Simulation summary

stannite Cu2CdGeSe4, Sb_Ge center, 1 in 4 / TM / computed gap between filled and empty levels 0.000 eV
In3Ga4P5As2 (space group Cm), neutral F interstitial, 42-atom cell / DFT (r2SCAN) / computed gap between filled and empty levels 0.000 eV
BaCuBi (space group No. 194) / r²SCAN+SOC / computed gap between filled and empty levels 0.000 eV
BaAgCrTe3 (space group No. 11), Na_Ba center, 1 in 4 / DFT (PBEsol) (remark: doubtful: the moment doesn't fit the electron count, so bands are partly filled on this k-mesh) / computed gap between filled and empty levels 0.000 eV
Ba2HgS3 (space group No. 62), P_S center (site 3 of 3), 4.17% P / hybrid DFT (HSE06) / computed gap between filled and empty levels 1.199 eV / net spin moment of the cell 1 μB / largest spin moment on one atom 0.320 μB
Pb2Sn2SSe3 (space group No. 166) / AM05 / computed gap between filled and empty levels 0.017 eV
Ga4Al2BP7 (space group No. 160), neutral V_Ga center (site 3 of 4), 56-atom cell / DFT (PBEsol) (remark: doubtful: the moment doesn't fit the electron count, so bands are partly filled on this k-mesh) / computed gap between filled and empty levels 0.000 eV
WMo3S3Se5 (space group Pm), N substituting for Se (site 4 of 5), 1 in 10 / r²SCAN+D3(BJ) / computed gap between filled and empty levels 0.000 eV
ordered Ta0.375Nb0.625P (space group No. 1), neutral Nb_Ta center (site 1 of 2), 32-atom cell / hybrid DFT (HSE06) / computed gap between filled and empty levels 0.065 eV
Ge16SnSe15 (space group No. 8) / rVV10 / computed gap between filled and empty levels 0.073 eV
Ir3In7 (space group Im-3m), neutral Ir-on-In antisite (7-fold site), 40-atom cell / hybrid DFT (HSE06) (remark: doubtful) / computed gap between filled and empty levels 0.092 eV / net spin moment of the cell 3.999 μB
baddeleyite-type TiO2, Na_Ti center, 1 in 8 / DD-RSH-CAM / computed gap between filled and empty levels 2.502 eV / net spin moment of the cell 3 μB / largest spin moment on one atom 0.801 μB
MgCu2SnSe4 (space group No. 121) / revPBE0 / computed gap between filled and empty levels 1.611 eV
LiLa2FeO6 (space group R-3), Cr substituting for Li, 1 in 4 / hybrid DFT (HSE06) (remark: not the ground state) / computed gap between filled and empty levels 2.078 eV / net spin moment of the cell 17 μB / largest spin moment on one atom 3.460 μB
Mo4S3Se2Te3 (space group No. 6), neutral V_Mo center (next to 4 S and 2 Te), 24-atom cell / TM / computed gap between filled and empty levels 0.073 eV
Ba2CdBi2 (space group Cmc21), neutral Ba vacancy (7-fold site), 30-atom cell / vdW-DF3-opt2 / computed gap between filled and empty levels 0.000 eV
Mo2CrS2Se4 (space group No. 156), Sb_Se center (site 2 of 4), 1 in 16 / hybrid DFT (HSE06) (remark: doubtful: the moment doesn't fit the electron count, so bands are partly filled on this k-mesh) / computed gap between filled and empty levels 0.000 eV / net spin moment of the cell 8.5 μB / largest spin moment on one atom 2.721 μB
Cu2SiS3 (space group Cmc21), V substituting for Si, 1 in 6 / GW (G0W0@r²SCAN) / computed gap between filled and empty levels 0.878 eV
Hf2ZrPd4Si4 (space group No. 12) / SCAN / computed gap between filled and empty levels 0.000 eV
ordered GaTe0.375Se0.625 (space group No. 6), neutral Se_Te center (site 2 of 3), 32-atom cell / rVV10 / computed gap between filled and empty levels 0.046 eV
antiperovskite Sr3SnO, Ca_Sr center, 1 in 24 / DFT (PBEsol) / computed gap between filled and empty levels 0.000 eV
MgAuF5 (space group No. 2) / DSH / computed gap between filled and empty levels 8.086 eV
CaPdBN (space group No. 129), C_N center, 1 in 8 / r²SCAN+D3(BJ)-ATM / computed gap between filled and empty levels 0.000 eV
Sc2Ni (space group No. 227), Fe_Ni center, 1 in 8 / TM / computed gap between filled and empty levels 0.000 eV
In2Ga4As5Sb (space group No. 5) / DFT (PBEsol) (remark: doubtful: it relaxed to a cell whose proportions differ from the given one's by over 8%) / computed gap between filled and empty levels 0.022 eV
MnTiF6 (space group No. 225), O_F center, 1 in 24 / DFT (PBEsol) / computed gap between filled and empty levels 0.000 eV
Al3AsSb2 (space group No. 119), neutral V_Sb center, 54-atom cell / DFT (PBEsol) / computed gap between filled and empty levels 0.000 eV
ilmenite CdSnO3, Cu_Cd center, 1 in 8 / hybrid DFT (HSE06) / computed gap between filled and empty levels 2.559 eV / net spin moment of the cell 1 μB / largest spin moment on one atom 0.814 μB
TiS3 (space group P21/m), Be substituting for S (site 3 of 3), 1 in 24 / hybrid DFT (HSE06) (remark: doubtful: the moment doesn't fit the electron count, so bands are partly filled on this k-mesh) / computed gap between filled and empty levels 0.000 eV / net spin moment of the cell 1 μB / largest spin moment on one atom 0.370 μB
Cu4Zn2Sn2TeS5Se2 (space group P1), close pair / DFT (r2SCAN) / computed gap between filled and empty levels 0.189 eV
ordered Ge0.75Si0.25 (space group No. 6), neutral V_Si center (site 3 of 4), 64-atom cell / hybrid DFT (HSE06) / computed gap between filled and empty levels 0.000 eV
Ag6SiSO8 (space group No. 141), Zr_Ag center (5-fold site), 1 in 12 / hybrid DFT (HSE06) / computed gap between filled and empty levels 0.000 eV